| crystal | space group | method | result |
|---|---|---|---|
| Sr5TaN5 | Pbcm | DFT (r2SCAN) | effective mass of electrons 0.41 m₀ |
| Sc4NbCo5 | P4/mmm | DFT (r2SCAN) | number of electrons in occupied 3d states per Sc atom 2.0; Sc 3d-band center vs. EF (occupied states) -1.73 eV; number of electrons in occupied 4d states per Nb atom 4.4; Nb 4d-band center vs. EF (occupied states) -2.78 eV; number of electrons in occupied 3d states per Co atom 7.8; Co 3d-band center vs. EF (occupied states) -1.95 eV |
| RbCrP2Se5S2 | C2 | r2SCAN+rVV10 | energy separation to the next valence band of the same spin 0.11 eV |
| Sr2MgGa3Al4 | P-4m2 | DFT (r2SCAN) | atomic volume 21.9 Å³/atom |
| C12H12CdO6 | C2/c | hybrid DFT (HSE06) | calculated band gap Eg 3.13 eV |
| ordered Rb2.5Na0.5Bi | P6_3/mmc | r2SCAN+rVV10 | ΔE_hull 49 meV/atom; E_coh 1.74 eV/atom; calculated density 3.61 g/cm3; heat of formation with spin-orbit effects included -0.445 eV/atom |
| Mn3FeS6 | R-3 | DFT (r2SCAN) | stiffness matrix element C15 2.5 GPa |
| Mn3TeO8 | C2/m | r2SCAN+U+rVV10 shifted to the HSE06 gap | calculated E_onset − Eg 0.14 eV; direct-transition absorption onset at α = 10 × 10⁴ cm⁻¹ 2.85 eV; optical absorption coefficient for vertical transitions at a wavelength of 589 nm 0.00 per μm; η_max of an ideal 0.5 μm thick solar cell (direct transitions only) 15.0 % |
| Pd8PtTe2 | C2/m | DFT (r2SCAN) | 450 nm reflectance 59 %; 550 nm reflectance 61 %; 633 nm reflectance 63 %; 650 nm reflectance 64 % |
| C16H28N2NiO10S4 | P-1 | r2SCAN+rVV10 | energy offset between the first and second valence bands 0.02 eV |
| MgAu12In3 | P4/mmm | DFT (r2SCAN) | imaginary part of the interband dielectric function at 0.5 eV 54; imaginary part of the interband dielectric function at 0.75 eV 15; imaginary part of the interband dielectric function at 1 eV 7.8; imaginary part of the interband dielectric function at 1.25 eV 9.4; imaginary part of the interband dielectric function at 1.5 eV 9.7; imaginary part of the interband dielectric function at 2 eV 9.4 |
| ordered CuIn0.5Ga0.5Te2 | I-42m | r2SCAN+rVV10 shifted to the HSE06 gap | calculated E_onset − Eg 0.07 eV; direct-transition absorption onset at α = 10 × 10⁴ cm⁻¹ 1.88 eV; optical absorption coefficient for vertical transitions at a wavelength of 589 nm 18 per μm; η_max of an ideal 0.5 μm thick solar cell (direct transitions only) 25.3 % |
| Hf4AlC2O | P-6m2 | DFT (r2SCAN) | atomic volume 14.3 Å³/atom |
| Lu2Ni12P7 | P-6 | DFT (r2SCAN) | average Lu Bader charge 1.70 e; average Ni Bader charge 0.10 e; average P Bader charge -0.66 e |
| Na2NiGaO4 | P2/m | r2SCAN+U | Ga quadrupolar coupling constant CQ (absolute value) 31.2 MHz; highest Ga NQR frequency 15.7 MHz |
| Sc4AlN3 | P6_3/mmc | DFT (r2SCAN) | closest Sc–N contact distance 2.17 Å; closest Sc–Al contact distance 3.05 Å |
| La3SbS6 | Cmc2_1 | r2SCAN+rVV10 shifted to the HSE06 gap | long-wavelength index of refraction 2.65; optical permittivity ε_opt 7.04; n at 589 nm 3.07; optical anisotropy Δn in the long-wavelength limit 0.221; birefringence (λ = 589 nm) 0.428; direct-transition absorption onset at α = 1 × 10⁴ cm⁻¹ 2.23 eV |
| Sc4Au5In | P4/mmm | DFT (r2SCAN) | average Sc Bader charge 1.67 e; average Au Bader charge -1.42 e; average In Bader charge 0.46 e |
| CuMgNiF6 | P4_2nm | r2SCAN+U | number of electrons in occupied 3d states per Cu atom 9.1; centre of gravity of the occupied Cu 3d states with respect to the top of the valence band -3.09 eV; number of electrons in occupied 3d states per Ni atom 8.1; centre of gravity of the occupied Ni 3d states with respect to the top of the valence band -1.82 eV; number of electrons in occupied 2p states per F atom 5.8; centre of gravity of the occupied F 2p states with respect to the top of the valence band -3.32 eV |
| Y3Ni2RhIn3 | P-62m | DFT (r2SCAN) | color coordinate L* 76; a* coordinate in CIELAB color space -2; colour coordinate b* -3; CIELAB chroma C* 4 |
| C22H24Er2O16 | P-1 | r2SCAN+rVV10 | stiffness matrix element C24 4.8 GPa; stiffness matrix element C25 1.7 GPa; stiffness matrix element C26 6.3 GPa; stiffness matrix element C34 -6.3 GPa; stiffness matrix element C35 5.8 GPa; stiffness matrix element C36 -3.6 GPa |
| BaCoNpO6 | P312 | r2SCAN+U | closest Co–O contact distance 1.92 Å; closest Np–O contact distance 2.01 Å; closest Ba–O contact distance 2.68 Å |
| Zr4SiN2 | Cmcm | DFT (r2SCAN) | partial DOS of Zr 4d states at EF per eV and Zr atom 0.62; partial DOS of Si 3p states at EF per eV and Si atom 0.086; partial DOS of N 2p states at EF per eV and N atom 0.087 |
| Zr2Nb3Si4 | P2_1/c | DFT (r2SCAN) | number of electrons in occupied 4d states per Zr atom 3.2; Zr 4d-band center vs. EF (occupied states) -2.64 eV; number of electrons in occupied 4d states per Nb atom 4.5; Nb 4d-band center vs. EF (occupied states) -2.82 eV; number of electrons in occupied 3p states per Si atom 2.8; Si 3p-band center vs. EF (occupied states) -3.78 eV |
| Sr2YPd4Ge3 | P-4m2 | DFT (r2SCAN) | K0 85 GPa |
| Ir3Ge7-type Mo3Sb7 | - | DFT (r2SCAN) | calculated E_gap with SO coupling 0.00 eV |
| Cs2FeAlSe4 | C2 | r2SCAN+rVV10 shifted to the HSE06 gap | long-wavelength index of refraction 2.12; optical permittivity ε_opt 4.49; n at 589 nm 2.29; optical anisotropy Δn in the long-wavelength limit 0.173; birefringence (λ = 589 nm) 0.272; direct-transition absorption onset at α = 1 × 10⁴ cm⁻¹ 2.54 eV |
| Sn3GeS6 | P21/m | hybrid DFT (HSE06) | calculated band gap Eg 1.03 eV |
| CsK2Na3Br6 | C2/m | r2SCAN+rVV10 | atomic volume 32.0 Å³/atom |
| Ni2TaAl | P6_3/mmc | DFT (r2SCAN) | 450 nm reflectance 53 %; 550 nm reflectance 54 %; 633 nm reflectance 48 %; 650 nm reflectance 47 % |
| Zr2IrPdCu2Al2 | P-4m2 | DFT (r2SCAN) | ρλ along the worst axis 15.8 ×10⁻¹⁶ Ω m² |
| TlY(SO4)2 | C2/m | hybrid DFT (HSE06) | calculated lowest direct bandgap 6.86 eV; calculated E_gap with SO coupling 6.43 eV; calculated minimum direct band gap with spin-orbit coupling 6.52 eV |